Calculated properties

In experiments on Ge (Fd-3m), the vacancy formation energy is 2 eV (from quenched-in acceptor attributed to vacancy, quenching). SevenNet-0 (machine-learned potential) predicts that a neutral Ge vacancy in diamond-cubic Ge (Fd-3m) (32-atom cell, from the pure elements) has a formation energy E_f of 0.97 eV.
DFT-PBEsol predicts that monoclinic ordered Ge0.5Si0.5O2 (P21/c) has an average volume per atom of 8.6 A^3/atom.